First-principles data

Calculations on the (100) surface of LiInS2 [Pna21] (3.4 Å film) with DFT-HSE06 yield a mean distance to the nearest neighbour of 2.338 Å, a distance between the film's outermost nuclei of 1.857 Å and a shortest distance between two atoms of 2.314 Å. With DFT (LDA), we obtain for Cd_In in Mg2NbIn [P4/mmm, no. 123] (sublattice concentration 1/8) a density of states within about 0.4 eV of the Fermi level of 0.434 states/eV per atom.